crystal, symmetry, theory, result
CuIn2Se2S2, C2, HSE06, computed single-spin-channel band gap 1.99 eV
ordered Hf₀.₅Zr₀.₅O₂, P-1, r2SCAN, Bader partial charge averaged over Hf sites 2.73 e; Bader partial charge averaged over Zr sites 2.69 e; Bader partial charge averaged over O sites -1.35 e
TeSe₂, R-3m, r²SCAN+rVV10, ΔE(VB1–VB2) 0.26 eV
CsHgBr2F, P21/m, HSE06, computed energy gap 3.21 eV
Ra₆TeS₅, C2/m, r²SCAN+rVV10, shortest Ra–S bond length 3.21 Å; shortest Ra–Te bond length 3.48 Å
Ba₅Bi₂P, Pnma, r²SCAN+rVV10, number of electrons in occupied 3p states per P atom 4.9; occupied P 3p band centre relative to the VBM -2.23 eV
Ba₂Al, I4/mmm, r²SCAN+rVV10, number of electrons in occupied 5p states per Ba atom 6.0; Ba 5p-band center vs. E_F (occupied states) -14.30 eV; number of electrons in occupied 3p states per Al atom 2.9; Al 3p-band center vs. E_F (occupied states) -1.02 eV
La₂Pd₄Ga₅, Fmmm, r2SCAN, C_abs/V of a small sphere in water (400–700 nm) 20 μm²/μm³; C_abs/V of a small sphere in water (700–1350 nm) 6.1 μm²/μm³